r2SCAN run on Mo3 Si1 (space group No. 223), freestanding nanowire (growth direction [110], diameter 0.43 nm), 7 atoms/cell, cell formula Mo5Si2 (remark: magnetic here, unlike the bulk, perhaps spuriously; functionals differ widely on its moments; a lower magnetic state may have been missed) finished: maximum magnetic moment per atomic site = 0.79 μ_B, minimum atomic magnetic moment m_min (negative when opposite to the largest moment) = -0.74 μ_B, sum of local magnetic moments per 7-atom cell = 0.01 μ_B
RPBE on rescaled r2SCAN geometries run on Al3 Ir1 (space group No. 194), freestanding 3.1-nm-thick (0001)-oriented thin film, 24 atomic planes thick, aluminum outermost on each side, initially 1.32 Å from the aluminum–iridium plane beneath finished: maximum magnetic moment per atomic site = 0.13 μ_B, minimum atomic magnetic moment m_min (negative when opposite to the largest moment) = 0.00 μ_B, sum of local magnetic moments per 32-atom cell = 0.50 μ_B
RPBE on rescaled r2SCAN geometries run on Si2 Ti1 (space group No. 63), freestanding nanowire (growth direction [001], diameter 0.78 nm), 12 atoms/cell, cell formula Ti4Si8 finished: maximum magnetic moment per atomic site = 0.86 μ_B, minimum atomic magnetic moment m_min (negative when opposite to the largest moment) = -0.05 μ_B, sum of local magnetic moments per 12-atom cell = 1.19 μ_B
r2SCAN run on Mo1 P1 (space group No. 187), freestanding nanowire (growth direction [0001], diameter 1.18 nm), 24 atoms/cell, cell formula Mo12P12 (remark: magnetic here, unlike the bulk, perhaps spuriously; functionals differ widely on its moments; another spin state competes; another spin state is nearly tied, and may conduct very differently) finished: maximum magnetic moment per atomic site = 0.72 μ_B, minimum atomic magnetic moment m_min (negative when opposite to the largest moment) = -0.72 μ_B, sum of local magnetic moments per 24-atom cell = 0.00 μ_B